Computed values

[rVV10] NbW₃S₆Se₂ [P6̄m2, #187], neutral Se(W) center (site 2 of 2), 36-atom cell, chemical potentials of the pure elements: E_form = 5.2 eV
[SevenNet-0 (machine-learned potential)] ZrNiSi [Pnma, #62], neutral v(Si) center, 24-atom cell, chemical potentials of the pure elements: E_form = 2.7 eV
[HSE06] Hg₂Zn₄SeTe₅ [P3m1, #156], neutral v(Te) center (site 1 of 5), 36-atom cell, chemical potentials of the pure elements (remark: doubtful: it includes the strain energy of another functional's geometry): E_form = 3.2 eV
[r²SCAN+SOC] TaNb₂CN₂ [P3m1, #156], neutral v(C) center (site 1 of 2), 48-atom cell, chemical potentials of the pure elements (remark: doubtful: it includes the strain energy of another functional's geometry): E_form = 1.8 eV
[r2SCAN] Sr₃SSe₂ [Immm, #71], neutral v(S) center, 30-atom cell, chemical potentials of the pure elements: E_form = 5.3 eV
[r2SCAN] Ti₂CoNiSi₂ [Pmc2₁, #26], neutral v(Ni) center, 24-atom cell, chemical potentials of the pure elements: E_form = 2.6 eV
[PBEsol] InGa₆As₃Sb₄ [Imm2, #44], neutral v(Sb) center (site 1 of 4), 28-atom cell, chemical potentials of the pure elements: E_form = 1.7 eV
[r2SCAN] CsAgPSe3 [P21/c], neutral Se vacancy (site 3 of 3), 24-atom cell, from the pure elements: E_form = 0.9 eV
[WC] Pb₄SnTe₅ [Immm, #71], neutral Cuᵢ center, 30-atom cell, chemical potentials of the pure elements (remark: doubtful: it includes the strain energy of another functional's geometry): E_form = 1.4 eV
[r²SCAN+rVV10+SOC] HfZr₄Ag [P4/mmm, #123], neutral v(Zr) center (next to 4 Ag and 8 Zr), 24-atom cell, chemical potentials of the pure elements: E_form = 2.4 eV
[SevenNet-l3i5 (machine-learned potential)] indium monophosphide, neutral v(In) center, In-rich limit, 32-atom supercell: E_form = 2.8 eV
[BLYP] ordered LaP₀.₈Sb₀.₂ [C2/m, #12], neutral v(La) center (next to 5 P and 1 Sb), 30-atom cell, chemical potentials of the pure elements (remark: doubtful: it includes the strain energy of another functional's geometry): E_form = 6.0 eV
[r²SCAN+D4] CaMg2PAs [P3m1], neutral Ca vacancy, 45-atom cell, from the pure elements (remark: doubtful: it includes the strain energy of another functional's geometry): E_form = 5.7 eV
[r2SCAN] Mg2HfZrRh4 [P4/mmm], neutral Rh vacancy, 32-atom cell, from the pure elements: E_form = 2.7 eV
[PET-OMat-S (machine-learned potential)] In₈N₅As₃ [P3m1, #156], neutral v(In) center (site 4 of 8), 48-atom cell, chemical potentials of the pure elements: E_form = -0.6 eV
[PBEsol] Na₁₆Ba₆N [Im3̄m, #229], neutral Hᵢ center, 46-atom cell, chemical potentials of the pure elements: E_form = -0.8 eV
[r²SCAN+SOC] MgLa₂Ge₂ [P4/mbm, #127], neutral v(Ge) center, 30-atom cell, chemical potentials of the pure elements (remark: doubtful: it includes the strain energy of another functional's geometry): E_form = 2.5 eV
[r2SCAN] Ba₄PdSeI₂ [P2/m, #10], neutral Se(I) center (site 1 of 2), 32-atom cell, chemical potentials of the pure elements: E_form = -1.0 eV
[r²SCAN+SOC] ordered W₀.₆₂₅Mo₀.₃₇₅ [R32, #155], neutral Nᵢ center, W-rich limit, 32-atom supercell (remark: doubtful: it includes the strain energy of another functional's geometry): E_form = 0.4 eV
[r²SCAN+SOC] Hf₃Zr₃ZnBi₂ [P31m, #157], neutral Hf(Bi) center, 27-atom cell, chemical potentials of the pure elements (remark: doubtful: it includes the strain energy of another functional's geometry): E_form = 2.6 eV
[PBEsol] SrCa₂CuF₈ [P1̄, #2], neutral Hᵢ center, 36-atom cell, chemical potentials of the pure elements: E_form = -0.6 eV
[r2SCAN] VTaC2 [P3], neutral V vacancy (6-fold site), 36-atom cell, from the pure elements: E_form = 5.6 eV
[HSE06] Cs₂TiP₂ [Ibam, #72], neutral v(Cs) center, 30-atom cell, chemical potentials of the pure elements (remark: doubtful: it includes the strain energy of another functional's geometry): E_form = 1.8 eV
[HSE06] Sc₃TiN₄ [Cmmm, #65], neutral v(N) center (next to 4 Sc and 2 Ti), 32-atom cell, chemical potentials of the pure elements (remark: doubtful: it includes the strain energy of another functional's geometry): E_form = 3.8 eV